DFT results

PtNiGeSi (P2₁/m, monoclinic), +1.5% strain applied along the [010] axis; r2SCAN; distance from Pt to its farthest first-shell neighbor: 2.921 Å; mean transverse strain ε_trans: -0.514 %
Ni₂PtPd (C2/m, monoclinic), biaxial ε_∥ = -1%, (001) plane; PBEsol; distance from Pt to its farthest first-shell neighbor: 2.677 Å; lattice strain Δd/d_0 of the (001) planes: 1.071 %
Co₃Pt₂Cu₃Al₈ (Pmm2, orthorhombic); PBEsol; distance from Pt to its farthest first-shell neighbor: 3.183 Å
Mo₂PtAg (Pmm2, orthorhombic); PBE; distance from Pt to its farthest first-shell neighbor: 2.922 Å
Nb₂Mo₄IrPt (Pm, monoclinic), -1.6% strain applied along the [010] axis; LDA; distance from Pt to its farthest first-shell neighbor: 2.816 Å; mean transverse strain ε_trans: 0.420 %
PtSn₄ (Ccce, orthorhombic); LDA; distance from Pt to its farthest first-shell neighbor: 2.778 Å
IrPt₂NiSi₄ (Pm, monoclinic), at a pressure of 16 GPa; PBE; distance from Pt to its farthest first-shell neighbor: 2.855 Å; relative volume variation: -7.023 %
IrPt₇Si₈ (Pm, monoclinic), biaxial ε_∥ = -3%, (100) plane; r2SCAN; distance from Pt to its farthest first-shell neighbor: 2.950 Å; lattice strain Δd/d_0 of the (100) planes: 2.957 %